Q: What does LDA (VWN) give for the (101) surface plane of Ag₄Al₃ (I4/mmm) (8.5 Å thin film) (remark: doubtful: it includes the strain energy of another functional's geometry)?
A: The surface energy γ is 1.23 J/m2.

Q: What does AK13 give for Fe2P2O7 (C2/m)?
A: The maximum site-projected spin moment is 3.735 μ_B.

Q: What does r2SCAN give for the (11-20) surface plane of CdInPSe (R3m) (4.2 Å thin film)?
A: The E_vac − E_CBM is 3.58 eV.

Task: estimate the MS-PBEl result for a neutral Ge-on-Mo antisite in WMoGeSi3 (P4/mmm) (48-atom cell).
Answer: density of states N(E) averaged over approximately E_F ± 0.4 eV 0.202 states/eV per atom

Q: What does HSE06 give for a neutral vacancy on the Zr sublattice (15-fold site) in Zr₂PdGe₂ (C2/m) (30-atom cell, μ_i = μ_i(pure element)) (remark: doubtful: it includes the strain energy of another functional's geometry)?
A: The defect formation enthalpy ΔH_f is 3.77 eV.

Q: What does r2SCAN give for the (110) surface plane of ordered MoGe₀.₅Si₁.₅ (P4mm) (6.8 Å thin film)?
A: The mean distance to the closest neighbouring atom is 2.540 Å, the slab thickness between the outermost nuclei is 4.875 Å and the shortest interatomic distance d_min is 2.504 Å.

Q: What does LDA give for a neutral O vacancy in K2Sc2As2O (I4/mmm) (35-atom cell)?
A: The theoretical E_gap (HOMO-LUMO) is 0.000 eV.

Task: estimate the PBEsol result for Rh substituting for Nb in Nb3Se4 (P63/m) (1 in 12).
Answer: ΔE_sub 1.73 eV

Q: What does HLE16 give for a neutral F interstitial in CsSnGaF6 (P1) (27-atom cell) (remark: doubtful: differences from other cells or methods may come from unequal k-meshes, smearings or other settings)?
A: The maximum site-projected spin moment is 0.555 μ_B.

Task: estimate the HSE06 result for the (11-20) surface of In4P3Sb (R3m) (10.7 Å film).
Answer: theoretical band gap E_g 1.35 eV

Q: What does PBEsol give for substitutional Re on the Pt site (site 1 of 2) in Ni3Ti-type TiPt₃ (1 out of 24) (remark: doubtful: the average over energy may be far from the value at the Fermi level itself, and can even change the other way)?
A: The density of states N(E) averaged over approximately E_F ± 0.4 eV is 0.511 states/eV per atom.

Q: What does HSE06 give for the (100) surface of YScCu (P4/nmm) (11.1 Å film)?
A: The theoretical band gap E_g is 0.00 eV.